First-principles data

B substituting for C (6-fold site) in UCrC2 (Pnma) (1 in 16) was studied in r²SCAN, where its near-Fermi-level density of states (DOS, window half-width ≈ 0.4 eV) equals 0.940 states/eV per atom.
Within WC, a neutral Zn-on-Rh antisite in RhZn7 (Fm-3m) (32-atom cell) is found to have a near-Fermi-level density of states (DOS, window half-width ≈ 0.4 eV) of 0.276 states/eV per atom.
A neutral Ba vacancy (13-fold site) in Ba5GaSi2 (I4/mcm) (32-atom cell) was studied in PBEsol, where its near-Fermi-level density of states (DOS, window half-width ≈ 0.4 eV) equals 0.928 states/eV per atom.
Pb substituting for Mo in A15 Mo3Al (Pm-3n) (1 in 24) was studied in r2SCAN+SOC, where its near-Fermi-level density of states (DOS, window half-width ≈ 0.4 eV) equals 0.512 states/eV per atom.
Fe substituting for Co in CoCrP2 (P21/m) (25% Fe) was studied in r²SCAN, where its near-Fermi-level density of states (DOS, window half-width ≈ 0.4 eV) equals 0.686 states/eV per atom.
Within HSE12, Sc6ZnBi2 (P-62m) is found to have a near-Fermi-level density of states (DOS, window half-width ≈ 0.4 eV) of 0.624 states/eV per atom.
Within PBEsol, Ca₃Ti₅SbO₁₂ (Cm) (middle dopant pair) is found to have a near-Fermi-level density of states (DOS, window half-width ≈ 0.4 eV) of 0.385 states/eV per atom and an E_int of the pair (< 0 for attraction) of 0.334 eV.
Within HSE06, A15 Ta₃Au is found to have a near-Fermi-level density of states (DOS, window half-width ≈ 0.4 eV) of 0.894 states/eV per atom.
Mg₃Y₂Cu (P6₃/mmc) was studied in HSE06, where its near-Fermi-level density of states (DOS, window half-width ≈ 0.4 eV) equals 0.788 states/eV per atom.
Within r2SCAN+SOC, the Hᵢ⁰ defect in Al₃N₂As (P6₃mc) (periodic cell with 48 atoms) is found to have a near-Fermi-level density of states (DOS, window half-width ≈ 0.4 eV) of 0.065 states/eV per atom.
Within optB86b-vdW, Hf₂TeSe₅ (Pm) is found to have a near-Fermi-level density of states (DOS, window half-width ≈ 0.4 eV) of 0.218 states/eV per atom.
Within MS1, the Ni_{Pt} defect (site 1 of 4) in V₂Pt₉Ga (P4/mmm) (11.1% Ni substitution) is found to have a near-Fermi-level density of states (DOS, window half-width ≈ 0.4 eV) of 0.632 states/eV per atom, a spin polarization near EF of 24.78 %, a total magnetization of the cell of 3.464 μ_B and a maximum local spin moment of 1.330 μ_B.
Within HSE06, the Vac_{Si}⁰ defect in Sc₄Si₃ (I-43d) (periodic cell with 28 atoms) is found to have a near-Fermi-level density of states (DOS, window half-width ≈ 0.4 eV) of 0.531 states/eV per atom.
Within PBEsol, TaW (P-1) is found to have a near-Fermi-level density of states (DOS, window half-width ≈ 0.4 eV) of 0.701 states/eV per atom.
Within r²SCAN, the Ge_{Ti} defect in L12 TiCo₃ (Pm-3m) (25% Ge substitution) (remark: doubtful) is found to have a near-Fermi-level density of states (DOS, window half-width ≈ 0.4 eV) of 0.842 states/eV per atom, a spin polarization near EF of -56.35 %, a total magnetization of the cell of 14.45 μ_B and a maximum local spin moment of 1.483 μ_B.
WAu₁₉Sn₄ (R3) was studied in HSE06, where its near-Fermi-level density of states (DOS, window half-width ≈ 0.4 eV) equals 0.291 states/eV per atom.
Within optB88-vdW, TaRhCu₂Ni₂ (Imm2) is found to have a near-Fermi-level density of states (DOS, window half-width ≈ 0.4 eV) of 0.770 states/eV per atom.
Within EV93, the S_{Te} defect (8-fold site) in Ni₆GeTe₂ (I4mm) (1/8 substitution) is found to have a near-Fermi-level density of states (DOS, window half-width ≈ 0.4 eV) of 0.666 states/eV per atom.
A neutral Ag vacancy in TiAg2Al9 (P4/mmm) (48-atom cell) was studied in r2SCAN+D3(BJ), where its near-Fermi-level density of states (DOS, window half-width ≈ 0.4 eV) equals 0.387 states/eV per atom.
H substituting for O (4-fold site) in NiCu3O6 (Cmmm) (1 in 18) was studied in r²SCAN (remark: doubtful), where its near-Fermi-level density of states (DOS, window half-width ≈ 0.4 eV) equals 0.331 states/eV per atom, its spin polarization near EF equals -20.16 %, its total magnetization of the cell equals 8.005 μ_B and its maximum local spin moment equals 0.917 μ_B.
Zr₁₀Mo₁₀B₂C₁₃ (P-1) (closely spaced dopants) was studied in LDA, where its near-Fermi-level density of states (DOS, window half-width ≈ 0.4 eV) equals 0.452 states/eV per atom.
Zr₂Ti₃NbN₆ (Pmm2) was studied in PBEsol, where its near-Fermi-level density of states (DOS, window half-width ≈ 0.4 eV) equals 0.411 states/eV per atom.
The Ge_{P}⁰ defect in tetragonal germanium phosphide (periodic cell with 32 atoms) was studied in r2SCAN+SOC, where its near-Fermi-level density of states (DOS, window half-width ≈ 0.4 eV) equals 0.236 states/eV per atom.
Within r²SCAN, the Vac_{Zn}⁰ defect (next to 10 Zn) in SrAuZn₁₁ (P-1) (periodic cell with 26 atoms) is found to have a near-Fermi-level density of states (DOS, window half-width ≈ 0.4 eV) of 0.321 states/eV per atom.
Within r2SCAN+D3(BJ)+SOC, the Br_{P} defect (4-fold site) in molybdenum diphosphide (MoP₂) (Cmc2₁) (1/24 substitution) is found to have a near-Fermi-level density of states (DOS, window half-width ≈ 0.4 eV) of 0.203 states/eV per atom.
Within r²SCAN, Ir substituting for Ru in NbRuNiAl (I-4m2) (1 in 8) is found to have a near-Fermi-level density of states (DOS, window half-width ≈ 0.4 eV) of 0.647 states/eV per atom.
The Hf_{V} defect in spinel Mg₂VO₄ (1/4 substitution) was studied in r²SCAN, where its near-Fermi-level density of states (DOS, window half-width ≈ 0.4 eV) equals 0.174 states/eV per atom, its spin polarization near EF equals 99.95 %, its total magnetization of the cell equals 3 μ_B and its maximum local spin moment equals 0.871 μ_B.
Hf₃CoGa₃ (C2/m) was studied in r2SCAN+rVV10, where its near-Fermi-level density of states (DOS, window half-width ≈ 0.4 eV) equals 0.612 states/eV per atom.
The Vac_{Ti}⁰ defect in TiNb₂Ge₂ (P4/mbm) (periodic cell with 30 atoms) was studied in PBEsol, where its near-Fermi-level density of states (DOS, window half-width ≈ 0.4 eV) equals 0.475 states/eV per atom.
Within r2SCAN+SOC, the Hf_{Ta} defect in Ta₂NbGa₂ (P4/mbm) (1/12 substitution) is found to have a near-Fermi-level density of states (DOS, window half-width ≈ 0.4 eV) of 0.382 states/eV per atom.
Within HSE06, the Vac_{Ge}⁰ defect in Ti₆GeSi₂ (P31m) (periodic cell with 54 atoms) is found to have a near-Fermi-level density of states (DOS, window half-width ≈ 0.4 eV) of 0.462 states/eV per atom.
The S_{I} defect in Cs₂TaI₆ (Fm-3m) (1/24 substitution) was studied in LDA, where its near-Fermi-level density of states (DOS, window half-width ≈ 0.4 eV) equals 0.646 states/eV per atom.